DFT results

With RPBE on r2SCAN+rVV10 geometries, we obtain for a shorted capacitor of tetragonal (P4mm) PbZr0.5Ti0.5O3 (001) between NiO2-ended LaNiO3(001) electrodes (17 cation planes thick, ending in PbO, ordered alloy, cubic perovskite LaNiO3 strained to fit the film, abrupt single-domain model) (remark: the same calculation in HSE06 missed its lab check; the electrode is strained by up to 5.1%; sensitive to spin; carriers spilled into the film in r2SCAN+rVV10, so barriers and fields reflect a pinned band edge, not the interface) a conduction-band offset from the electrode Fermi level (P away from the interface) of 2.71 eV, an electron SBH at the interface on the head side of the polarization vector of 1.53 eV, a depth of the valence-band maximum below the electrode Fermi level (P away from the interface) of -0.20 eV and a hole Schottky barrier height with polarization pointing toward the interface of 0.98 eV.

With TASK on r2SCAN+rVV10 geometries, we obtain for a ferroelectric Pca2_1 Hf0.5Zr0.5O2(111) film sandwiched between Ru(0001) electrodes under short-circuit conditions (6 cation planes thick, ordered alloy, hcp Ru strained to fit the film, abrupt single-domain model, polarization counted from cubic fluorite, with Nb in place of all the outermost cations and 1/2 O added for each outermost cation at its top interface, polarized away from the top interface) (remark: the same calculation in HSE06 missed its lab check) a conduction-band offset from the electrode Fermi level (P away from the interface) of 1.64 eV, an electron SBH at the interface on the head side of the polarization vector of 2.41 eV, a depth of the valence-band maximum below the electrode Fermi level (P away from the interface) of 3.66 eV and a hole Schottky barrier height with polarization pointing toward the interface of 2.89 eV.

Calculations on a shorted capacitor of tetragonal (P4mm) BaTiO3 (001) between Pt(001) electrodes (25 cation planes thick, ending in TiO2, fcc Pt strained to fit the film, abrupt single-domain model) with spin-polarized r2SCAN+rVV10 on geometries relaxed without spin (remark: the same calculation in HSE06 missed its lab check; carriers spilled into the film in r2SCAN+rVV10, so barriers and fields reflect a pinned band edge, not the interface) yield a conduction-band offset from the electrode Fermi level (P away from the interface) of 0.36 eV, an electron SBH at the interface on the head side of the polarization vector of -0.24 eV, a depth of the valence-band maximum below the electrode Fermi level (P away from the interface) of 1.85 eV and a hole Schottky barrier height with polarization pointing toward the interface of 2.46 eV.

With r2SCAN+rVV10, we obtain for a shorted capacitor of wurtzite Al0.67Sc0.33N (0001) on Ti-ended TiN(111) and under Al(111) (8 cation planes thick, ordered alloy with zigzag chains of the rarer cation, rock-salt TiN and fcc Al strained to fit the film, abrupt single-domain model, polarized away from the top interface) (remark: the same calculation in HSE06 missed its lab check; the bottom electrode is strained by up to 5.6%; an electrode reconstructed) a conduction-band offset from the electrode Fermi level (P away from the interface) of 1.14 eV, an electron SBH at the interface on the head side of the polarization vector of 1.83 eV, a depth of the valence-band maximum below the electrode Fermi level (P away from the interface) of 2.31 eV and a hole Schottky barrier height with polarization pointing toward the interface of 1.62 eV.